DFT results

Formula	Space group	Case	Theory	Result	expt.
CsCaCl3	P63/mmc	-	r²SCAN+rVV10	mass density 2.95 g/cm3; signed distance to the hull of all other phases (positive above) 18 meV/atom; energy of cohesion 4.06 eV per atom	CsCaCl3 (Pm-3m): density 2.9 g/cm³
OsSeI	P21/c	-	optB86b-vdW	mass density 9.67 g/cm3; signed distance to the hull of all other phases (positive above) 352 meV/atom	-
LaIrGe	I41md	-	DFT-r2SCAN	mass density 9.85 g/cm3; signed distance to the hull of all other phases (positive above) 6 meV/atom; energy of cohesion 5.92 eV per atom; DOS at E_F 0.38 per eV per atom	-
tetragonal Pb₂ThO₄	No. 129	-	r²SCAN+rVV10	mass density 9.60 g/cm3; signed distance to the hull of all other phases (positive above) 17 meV/atom; energy of cohesion 5.95 eV per atom	-
orthorhombic Bi₂S₁₁	No. 31	no spin	DFT-r2SCAN	mass density 2.74 g/cm3; energy of cohesion 2.95 eV per atom	-
TiCoH6	R-3m	-	DFT-r2SCAN	mass density 3.99 g/cm3; signed distance to the hull of all other phases (positive above) 219 meV/atom; energy of cohesion 2.91 eV per atom; DOS at E_F 0.39 per eV per atom	-
rhombohedral La₂Co₆Ni₁₁C₃	No. 166	-	DFT-r2SCAN	mass density 8.27 g/cm3; energy of cohesion 5.00 eV per atom; DOS at E_F 0.914 per eV per atom	-
SrCuCoF7	C2/c	-	DFT-r2SCAN	mass density 4.05 g/cm3; signed distance to the hull of all other phases (positive above) 23 meV/atom; energy of cohesion 4.33 eV per atom	-
tetragonal NaBaAlF₆	No. 131	-	DFT-r2SCAN	mass density 3.77 g/cm3; signed distance to the hull of all other phases (positive above) 45 meV/atom; energy of cohesion 5.13 eV per atom	-
tetragonal Sr₂TiMoO₆	No. 87	-	r²SCANh	mass density 5.64 g/cm3	-
half-Heusler TiNiGe	F-43m	-	DFT-r2SCAN	mass density 6.71 g/cm3; signed distance to the hull of all other phases (positive above) -140 meV/atom; energy of cohesion 5.15 eV per atom	TiNiGe (NiTiSi type, Pnma): density 7.11 g/cm³ (293 K, X-ray density, X-ray diffraction)
tetragonal GdPa₄N₅	No. 129	-	DFT-r2SCAN	mass density 12.67 g/cm3; signed distance to the hull of all other phases (positive above) 12 meV/atom; energy of cohesion 7.12 eV per atom; DOS at E_F 0.59 per eV per atom	-
rhombohedral KPd₃As₂	No. 166	-	DFT-r2SCAN	mass density 6.25 g/cm3; energy of cohesion 3.51 eV per atom; DOS at E_F 0.417 per eV per atom	-
α-PbO2-type MgH₂	-	-	DFT-r2SCAN	mass density 1.47 g/cm3; signed distance to the hull of all other phases (positive above) -263 meV/atom; energy of cohesion 2.39 eV per atom	MgH2 (P42/mnm): density 1.44 g/cm³, cohesive energy 658.3 kJ/mol (298.15 K, atomisation enthalpy at 298 K)
rhombohedral Y₂MgGeO₆	No. 146	-	DFT-r2SCAN	mass density 5.58 g/cm3; signed distance to the hull of all other phases (positive above) 51 meV/atom; energy of cohesion 6.18 eV per atom	-
monoclinic EuPS₃	No. 14	-	DFT-PBE	mass density 3.91 g/cm3; signed distance to the hull of all other phases (positive above) -39 meV/atom; energy of cohesion 4.02 eV per atom	-
orthorhombic LiCoMnO₄	No. 74	-	r²SCAN+U	mass density 4.73 g/cm3; signed distance to the hull of all other phases (positive above) -46 meV/atom	-
rhombohedral LiLaTc₂O₆	No. 155	-	DFT-r2SCAN	mass density 6.24 g/cm3; signed distance to the hull of all other phases (positive above) 41 meV/atom; energy of cohesion 5.79 eV per atom	-
tetragonal KH₄BO₄	No. 88	-	DFT-r2SCAN	mass density 2.06 g/cm3; energy of cohesion 4.42 eV per atom	-
LiNiF4	Cmm2	-	r²SCAN+U	mass density 3.82 g/cm3; signed distance to the hull of all other phases (positive above) 23 meV/atom	-
AgIrF6	P42/mcm	-	DFT-PBE	mass density 5.67 g/cm3; signed distance to the hull of all other phases (positive above) -25 meV/atom; energy of cohesion 3.51 eV per atom; DOS at E_F 1.30 per eV per atom	-
monoclinic K₂V₇O₁₁	No. 5	-	r²SCAN+U	mass density 4.28 g/cm3; signed distance to the hull of all other phases (positive above) 19 meV/atom	-
rhombohedral Hf₂IrI₂	No. 166	-	r²SCAN+rVV10	mass density 9.93 g/cm3; signed distance to the hull of all other phases (positive above) 96 meV/atom; energy of cohesion 5.65 eV per atom; DOS at E_F 0.53 per eV per atom	-
tetragonal Ba₂Bi₂Nb₃O₁₂	No. 139	-	DFT-r2SCAN	mass density 7.28 g/cm3; signed distance to the hull of all other phases (positive above) 49 meV/atom; energy of cohesion 5.90 eV per atom; DOS at E_F 0.10 per eV per atom	-
orthorhombic ZrTe₅	No. 63	-	DFT-PBE	mass density 5.41 g/cm3; signed distance to the hull of all other phases (positive above) -43 meV/atom; energy of cohesion 3.56 eV per atom; DOS at E_F 0.031 per eV per atom	density 6.102 g/cm³ (X-ray lattice constants)
monoclinic Na₅Lu₃Fe₂O₁₀	No. 12	-	r²SCAN+U	mass density 6.24 g/cm3; signed distance to the hull of all other phases (positive above) 27 meV/atom	-
tetragonal Sr₂MnRuO₆	No. 124	-	r²SCAN+U	mass density 5.89 g/cm3; signed distance to the hull of all other phases (positive above) 23 meV/atom; DOS at E_F 0.09 per eV per atom	-
trigonal ZrTa₂ReOs₂	No. 164	-	DFT-r2SCAN	mass density 17.13 g/cm3; energy of cohesion 8.02 eV per atom; DOS at E_F 0.374 per eV per atom	-
Zn2GaPN4	I-4	-	r²SCAN+rVV10	mass density 5.67 g/cm3; energy of cohesion 4.29 eV per atom	-
orthorhombic CsIn₂I₆	No. 22	-	DFT-PBE	mass density 1.61 g/cm3; energy of cohesion 2.23 eV per atom	-
orthorhombic LaTe₂S	No. 63	-	optB86b-vdW	mass density 6.22 g/cm3; signed distance to the hull of all other phases (positive above) -12 meV/atom; DOS at E_F 0.18 per eV per atom	-
tetragonal MgZrN₂	No. 141	-	DFT-r2SCAN	mass density 5.21 g/cm3; signed distance to the hull of all other phases (positive above) -112 meV/atom; energy of cohesion 5.85 eV per atom	-